DFT results

formula  space group  case  method  static dielectric constant
BeZn4Se2Te3  Cm  at 1 GPa  DFT-r2SCAN  9.7